Calculated properties

Hf2AlLiO6 (Pmm2, #25); PBEsol; CBM effective mass: 0.48 m0
barium aluminum niobate (Fm-3m, #225); PBEsol (remark: doubtful); CBM effective mass: 0.92 m0
Mg2Zn2S3Se (P3m1); AM05+U; CBM effective mass: 0.21 m0
Al2PSb (R3m); r2SCAN (remark: doubtful); CBM effective mass: 0.35 m0
Al4P3Sb (Cm), +1.2% shear strain between [010] and [001]; PBEsol (remark: doubtful); CBM effective mass: 0.32 m0
ordered SnS0.5Se1.5 (P-3m1, #164), +1% biaxial strain in the (0001) plane, other dimensions held; r²SCAN+D3(BJ); CBM effective mass: 0.37 m0
ordered SrHf0.5Ti0.5O3 (Fm-3m, #225), +2.4% biaxial strain in the (001) plane, other dimensions held; PBEsol; CBM effective mass: 0.65 m0
ordered Ta0.25Nb0.75N (Pmm2, #25), +3% uniaxial strain along [010], other dimensions held; SCAN (remark: doubtful); CBM effective mass: 0.31 m0